When PtPdSr$_{6}$Ba$_{4}$ in No. 47 (superlattice with 1/1 periodicity) is calculated with MACE-MPA-0 (machine-learned potential), the atomic volume is 49.9 Å3/atom. We ran PET-OMat-S (machine-learned potential) on ZnAuAgGeTe$_{4}$ in No. 82 (superlattice with 1/1 periodicity) and found that its polycrystalline shear modulus in the Voigt-Reuss-Hill approximation is 16.16 GPa, its Young's modulus E in the Hill approximation is 43.09 GPa, its stiffness matrix element C11 is 58.14 GPa, its stiffness matrix element C12 is 37.87 GPa, its stiffness matrix element C13 is 35.94 GPa and its stiffness matrix element C33 is 52.19 GPa.